Q: What does LC-ωPBE-D3(BJ)/SMD//B3LYP-D4 give for OH⁻ attack in water that cleaves the Si–O bond of Si(OH)3-OGe(OH)3 (a molecular model of SiGe oxide) (3 added explicit waters, c(etchant) = 1 mol/L, along the associative path) (remark: this method missed its lab check)?
A: The Gibbs energy of the reactant complex relative to the separated reactants (25 °C) is -19.4 kJ/mol, the Gibbs energy of the first transition state relative to the separated reactants (Si-O forms and H transfer, 25 °C) is 27.9 kJ/mol, the Gibbs energy of the intermediate relative to the separated reactants (adduct, 25 °C) is 0.2 kJ/mol, the Gibbs energy of the second transition state relative to the separated reactants (Si-O breaks, 25 °C) is 24.1 kJ/mol and the Gibbs energy of the product complex relative to the separated reactants (25 °C) is -13.3 kJ/mol.

Task: estimate the RPBE//rev-vdW-DF2 result for the reaction CoCl2* + Al* → AlCl* + CoCl* on Co(0001) (remark: the saddle has no imaginary mode on a rigid slab; the saddle is only one stage's, and another may be higher; DFT didn't follow the whole path).
Answer: activation barrier from the separately adsorbed reactants 0.06 eV

Task: estimate the TASK result for oxygen vacancy near the a-ZrO2/a-Al2O3 interface (interface 2, depth 0.6 Å into a-ZrO2, CN(Al) = 1, CN(Zr) = 3) (remark: one site in one model; shallow levels aren't counted; a nearby site is lower; a lower state of another sort isn't counted; a lower structure may be missing).
Answer: stable charge with the Fermi level at the VBM of amorphous ZrO2 2 e and stable charge with the Fermi level at the CBM of amorphous ZrO2 0.00 e

Task: estimate the r2SCAN-D4//ωB97X-D3(BJ) result for the gas-phase dissociation SiMe3(O2CH) → SiMe2(O2CH) + CH3 (remark: not checked against measurements).
Answer: bond dissociation energy at 0 K 3.64 eV